Calculated properties

According to AM05, LiCuInAlTe2S2 [P1] (remark: doubtful: it includes the strain energy of another functional's geometry) has a mixing enthalpy with respect to I-4 LiCuInAlTe4 and I-4 LiCuInAlS4 of 24.91 meV per atom.